ordered Hf₀.₅Zr₁.₅Zn [P4mm, No. 99] by r2SCAN+SOC → mean atomic volume 20.2 Å^3/atom